Computed values

Calculations on the reaction [C4H9S]* + Hf(NMe2)4 → NMe2* + [C4H9S]Hf(NMe2)3 (Hf(NMe2)4 = tetrakis(dimethylamido)hafnium) at a full inhibitor layer of butanethiol (bound by BuSH → C4H9S* + ½ H2; 5.0 per nm²), less one molecule per cell, on Mo(110) surface covered by half a monolayer of oxygen on triply coordinated sites in a (2×1) pattern (A = 1.82 nm², P = 10 Pa) with transition-state theory on r2SCAN+rVV10 (remark: not checked against measurements; a higher saddle may lie on the way; an inhibitor lifts off the surface, over an unknown barrier; from a constrained structure, not a true saddle; the reference layer relaxed to a lower form; the separated products may be too high; with estimated vibrations) yield a log₁₀ of the net reaction rate per surface site (s⁻¹) at 150 °C, side reactions ignored of -38.1, a log₁₀ of the net reaction rate per surface site (s⁻¹) at 250 °C, side reactions ignored of -32.3 and a log₁₀ of the net reaction rate per surface site (s⁻¹) at 350 °C, side reactions ignored of -28.3.
With transition-state theory on optB88-vdW//r2SCAN+rVV10, we obtain for the reaction Ru(dmbd)(CO)3 → RuC9H10O3* (in which its C bonds to the surface's N; Ru(dmbd)(CO)3 = tricarbonyl(2,3-dimethylbutadiene)ruthenium) on bare cubic TaN(100), distorted (A = 1.54 nm², P = 10 Pa) (remark: r2SCAN+rVV10 missed its lab check on sticking probabilities; a structure isn't fully relaxed; includes a rearrangement of the surface; its electronic state is in doubt; the adsorbed molecule has a nearly broken bond; the ideal slab's distortion is peculiar to this cell; the product can fall back, so it assumes a further step that takes 1 s; with estimated vibrations) a log₁₀ of the net reaction rate per surface site (s⁻¹) at 150 °C, side reactions ignored of -6.0, a log₁₀ of the net reaction rate per surface site (s⁻¹) at 250 °C, side reactions ignored of -4.7, a log₁₀ of the net reaction rate per surface site (s⁻¹) at 350 °C, side reactions ignored of -3.9 and a log₁₀ of the net reaction rate per surface site (s⁻¹) at 450 °C, side reactions ignored of -3.3.
With transition-state theory on rev-vdW-DF2//r2SCAN+rVV10, we obtain for the reaction Ru(tmm)(CO)3 → Ru(tmm)(CO)2* + CO (Ru(tmm)(CO)3 = tricarbonyl(trimethylenemethane)ruthenium) at a full inhibitor layer of pinacolborane (bound by HBpin + H* → BC6H12O2* + H2; 1.7 per nm²), less one molecule per cell, on amorphous Si$_3$N$_4$ surface with 4.3 NH$_2$ nm⁻² and 4.3 NH nm⁻² (A = 1.16 nm², P = 10 Pa) (remark: not checked against measurements; an unconfirmed saddle; its edge-sharing tetrahedra may be unusually reactive; one patch of a glass that a learned potential made; the slab has a lower form; with estimated vibrations) a log₁₀ of the net reaction rate per surface site (s⁻¹) at 150 °C, side reactions ignored of -12.3, a log₁₀ of the net reaction rate per surface site (s⁻¹) at 250 °C, side reactions ignored of -10.0 and a log₁₀ of the net reaction rate per surface site (s⁻¹) at 350 °C, side reactions ignored of -8.4.
With transition-state theory on rev-vdW-DF2//r2SCAN+rVV10, we obtain for the reaction [C6H6N]* + MoCl5 → Cl* + [C6H6N]MoCl4 at a full inhibitor layer of aniline (bound by aniline + OH* → C6H6N* + H2O; 4.6 per nm²) on monoclinic HfO$_2$($\bar{1}$11) hydroxylated to 2.3 OH/nm² at terminal sites and 2.3 OH/nm² at bridging sites (A = 1.31 nm², P = 10 Pa) (remark: not checked against measurements; a higher saddle may lie on the way; an unconfirmed saddle; with estimated vibrations) a log₁₀ of the net reaction rate per surface site (s⁻¹) at 250 °C, side reactions ignored of -29.2, a log₁₀ of the net reaction rate per surface site (s⁻¹) at 400 °C, side reactions ignored of -22.9 and a log₁₀ of the net reaction rate per surface site (s⁻¹) at 550 °C, side reactions ignored of -18.8.
With transition-state theory on rev-vdW-DF2//r2SCAN+rVV10, we obtain for the reaction Ru(tmm)(CO)3 → Ru(tmm)(CO)3* (between the inhibitors; Ru(tmm)(CO)3 = tricarbonyl(trimethylenemethane)ruthenium) at a full inhibitor layer of (tert-butyl)(dimethylamino)dimethylsilane (bound by SiMe2(tBu)(NMe2) → SiC8H20N* + ½ H2; 1.9 per nm²) on clean (0001) surface of ruthenium (A = 1.57 nm², P = 10 Pa) (remark: not checked against measurements; from a constrained structure, not a true saddle; the inhibitors move aside, over an unknown barrier; the top may be a constrained point on the way into the layer; with estimated vibrations) a log₁₀ of the net reaction rate per surface site (s⁻¹) at 150 °C, side reactions ignored of -16.1, a log₁₀ of the net reaction rate per surface site (s⁻¹) at 250 °C, side reactions ignored of -13.4 and a log₁₀ of the net reaction rate per surface site (s⁻¹) at 350 °C, side reactions ignored of -11.5.
With transition-state theory on r2SCAN+rVV10, we obtain for the reaction [C4H12NSi]* + Mo(PhEt)2 → [C4H12NSi]Mo(PhEt)* + PhEt (Mo(PhEt)2 = bis(ethylbenzene)molybdenum) at a full inhibitor layer of bis(dimethylamino)dimethylsilane (bound by SiMe2(NMe2)2 + H* → SiC4H12N* + C2H7N; 2.1 per nm²) on OH-terminated amorphous SiO$_2$ (4.1 OH nm⁻²) (A = 1.45 nm², P = 10 Pa) (remark: not checked against measurements; from a constrained structure, not a true saddle; one patch of a glass that a learned potential made; the slab has a lower form; with estimated vibrations) a log₁₀ of the net reaction rate per surface site (s⁻¹) at 250 °C, side reactions ignored of -14.4.
Calculations on the reaction MoO2Cl2 → MoOCl2* + O* on Cu(100), with half a layer of Cl in fourfold hollows (c(2×2)) (1.01 nm² cell, gas at 10 Pa) with transition-state theory on r2SCAN+rVV10 (remark: this method missed its lab check on sticking probabilities; the product can fall back, so it assumes a further step that takes 1 s; with estimated vibrations) yield a log₁₀ of the net reaction rate per surface site (s⁻¹) at 150 °C, side reactions ignored of -29.7, a log₁₀ of the net reaction rate per surface site (s⁻¹) at 250 °C, side reactions ignored of -26.4, a log₁₀ of the net reaction rate per surface site (s⁻¹) at 350 °C, side reactions ignored of -24.1 and a log₁₀ of the net reaction rate per surface site (s⁻¹) at 450 °C, side reactions ignored of -22.5.
Calculations on the reaction TiBr4 → TiBr3* + Br* on clean TiN (100) facet (A = 1.16 nm², P = 10 Pa) with transition-state theory on r2SCAN+rVV10 (remark: this method missed its lab check on sticking probabilities; the product can fall back, so it assumes a further step that takes 1 s) yield a log₁₀ of the net reaction rate per surface site (s⁻¹) at 150 °C, side reactions ignored of -8.6, a log₁₀ of the net reaction rate per surface site (s⁻¹) at 250 °C, side reactions ignored of -6.8, a log₁₀ of the net reaction rate per surface site (s⁻¹) at 350 °C, side reactions ignored of -5.5 and a log₁₀ of the net reaction rate per surface site (s⁻¹) at 450 °C, side reactions ignored of -4.5.
Calculations on the reaction C4H10O3P* + H2O → BuPO3H2 + OH* at a full inhibitor layer of butylphosphonic acid (bound by BuPO3H2 + H* → PC4H10O3* + H2; 5.1 per nm²) on dimerized Si(100)-(2×1) surface saturated with one H atom per dimer atom (A = 1.18 nm², P = 10 Pa) with transition-state theory on optB88-vdW//r2SCAN+rVV10 (remark: r2SCAN+rVV10 missed its lab check on layers' densities and losses) yield a log₁₀ of the net reaction rate per surface site (s⁻¹) at 150 °C, side reactions ignored of -6.5, a log₁₀ of the net reaction rate per surface site (s⁻¹) at 250 °C, side reactions ignored of -5.2, a log₁₀ of the net reaction rate per surface site (s⁻¹) at 350 °C, side reactions ignored of -4.3 and a log₁₀ of the net reaction rate per surface site (s⁻¹) at 450 °C, side reactions ignored of -3.7.
With transition-state theory on optB88-vdW//r2SCAN+rVV10, we obtain for the reaction Hf(MeCp)2Me2 → Hf(MeCp)Me2* + MeCp* (Hf(MeCp)2Me2 = dimethylbis(methylcyclopentadienyl)hafnium) at a full inhibitor layer of acetylacetone (enol) (bound by Hacac → C5H7O2* + ½ H2; 2.7 per nm²) on bare W(110) (1.48 nm² cell, gas at 10 Pa) (remark: not checked against measurements; from a constrained structure, not a true saddle; the final products' energy is unknown; the inhibitors move aside, over an unknown barrier; with estimated vibrations) a log₁₀ of the net reaction rate per surface site (s⁻¹) at 150 °C, side reactions ignored of -81.2, a log₁₀ of the net reaction rate per surface site (s⁻¹) at 250 °C, side reactions ignored of -66.3 and a log₁₀ of the net reaction rate per surface site (s⁻¹) at 350 °C, side reactions ignored of -56.1.
Calculations on the reaction Ru(C6H6)(chd·H)* + H2 → Ru(chd·H)(H2)* + C6H6 on amorphous MoO3 with 4.1 OH per nm² (a model of molybdenum's native oxide), carrying the product of O-H* + Ru(C6H6)(chd) → O-Ru(C6H6)(chd·H)* (1.46 nm² cell, gas at 10 Pa) with transition-state theory on HSE06-D3(BJ)//r2SCAN+rVV10 (remark: not checked against measurements; a lower path may exist; from a constrained structure, not a true saddle; its electronic state is in doubt; one patch of a glass that a learned potential made; the precursor's own reaction is doubtful; with estimated vibrations) yield a log₁₀ of the net reaction rate per surface site (s⁻¹) at 150 °C, side reactions ignored of -16.5, a log₁₀ of the net reaction rate per surface site (s⁻¹) at 250 °C, side reactions ignored of -12.8, a log₁₀ of the net reaction rate per surface site (s⁻¹) at 350 °C, side reactions ignored of -10.3 and a log₁₀ of the net reaction rate per surface site (s⁻¹) at 450 °C, side reactions ignored of -8.5.
With transition-state theory on r2SCAN+rVV10, we obtain for the reaction C6H15O3Si* → C6H14O3Si + H* at a full inhibitor layer of trimethoxy(propyl)silane (bound by Si(nPr)(OMe)3 → SiC6H15O3* + ½ H2; 1.8 per nm²) on clean (111) surface of platinum (A = 1.67 nm² per cell) (remark: this method missed its lab check on layers' densities and losses; the loss may only thin the layer) a log₁₀ of the net reaction rate per surface site (s⁻¹) at 150 °C, side reactions ignored of -1.4, a log₁₀ of the net reaction rate per surface site (s⁻¹) at 250 °C, side reactions ignored of 3.0, a log₁₀ of the net reaction rate per surface site (s⁻¹) at 350 °C, side reactions ignored of 5.9 and a log₁₀ of the net reaction rate per surface site (s⁻¹) at 450 °C, side reactions ignored of 7.9.
Calculations on the reaction C2H5O* + H2 → EtOH + H* at a full inhibitor layer of ethanol (bound by EtOH + OH* → C2H5O* + H2O; 5.7 per nm²) on wz-CoO(0001) with 5.7 bridging OH nm⁻², as a model of the native oxide on cobalt (A = 1.40 nm², P = 10 Pa) with transition-state theory on r2SCAN+rVV10 (remark: this method missed its lab check on layers' densities and losses; includes a rearrangement of the surface; the loss may only thin the layer; the reference surface relaxed to a lower form) yield a log₁₀ of the net reaction rate per surface site (s⁻¹) at 150 °C, side reactions ignored of -7.3, a log₁₀ of the net reaction rate per surface site (s⁻¹) at 250 °C, side reactions ignored of -4.4, a log₁₀ of the net reaction rate per surface site (s⁻¹) at 350 °C, side reactions ignored of -2.6 and a log₁₀ of the net reaction rate per surface site (s⁻¹) at 450 °C, side reactions ignored of -1.5.
Calculations on the reaction Si-H* + SiH3Cl → Si-SiH3* + HCl on 2×1 reconstruction of the Si$_{0.5}$Ge$_{0.5}$ (100) surface terminated with one hydrogen per dimerized atom (A = 1.22 nm², P = 10 Pa) with transition-state theory on ωB97M-V//r2SCAN+rVV10 (remark: r2SCAN+rVV10 missed its lab check on sticking probabilities; one random arrangement of the alloy; with estimated vibrations) yield a log₁₀ of the net reaction rate per surface site (s⁻¹) at 150 °C, side reactions ignored of -18.2, a log₁₀ of the net reaction rate per surface site (s⁻¹) at 250 °C, side reactions ignored of -14.4, a log₁₀ of the net reaction rate per surface site (s⁻¹) at 350 °C, side reactions ignored of -11.8 and a log₁₀ of the net reaction rate per surface site (s⁻¹) at 450 °C, side reactions ignored of -9.9.
Calculations on the reaction [C5H7O2]* + MoCl5 → Cl* + [C5H7O2]MoCl4* at a full inhibitor layer of acetylacetone (enol) (bound by Hacac + OH* → C5H7O2* + H2O; 3.6 per nm²), less one molecule per cell, on amorphous Al2O3 with 7.2 OH per nm² (1.11 nm² cell, gas at 10 Pa) with transition-state theory on rev-vdW-DF2//r2SCAN+rVV10 (remark: not checked against measurements; an unconfirmed saddle; one patch of a glass that a learned potential made; the product can fall back, so it assumes a further step that takes 1 s; the slab has a lower form; with estimated vibrations) yield a log₁₀ of the net reaction rate per surface site (s⁻¹) at 250 °C, side reactions ignored of -14.4, a log₁₀ of the net reaction rate per surface site (s⁻¹) at 400 °C, side reactions ignored of -14.3 and a log₁₀ of the net reaction rate per surface site (s⁻¹) at 550 °C, side reactions ignored of -14.2.
With transition-state theory on r2SCAN+rVV10, we obtain for the reaction Ru(PhEt)(Et-chd) → Ru(PhEt)* + Et-chd (Ru(PhEt)(Et-chd) = (1-ethyl-1,4-cyclohexadiene)(ethylbenzene)ruthenium) on amorphous Si$_2$N$_2$O functionalized with NH$_2$ at 1.7/nm², OH at 3.4/nm² and NH at 3.4/nm² (A = 1.18 nm², P = 10 Pa) (remark: this method missed its lab check on sticking probabilities; a lower path may exist; an upper limit; from a constrained structure, not a true saddle; its edge-sharing tetrahedra may be unusually reactive; one patch of a glass that a learned potential made; the slab has a lower form; with estimated vibrations) a log₁₀ of the net reaction rate per surface site (s⁻¹) at 150 °C, side reactions ignored of -22.8, a log₁₀ of the net reaction rate per surface site (s⁻¹) at 250 °C, side reactions ignored of -18.8, a log₁₀ of the net reaction rate per surface site (s⁻¹) at 350 °C, side reactions ignored of -16.2 and a log₁₀ of the net reaction rate per surface site (s⁻¹) at 450 °C, side reactions ignored of -14.2.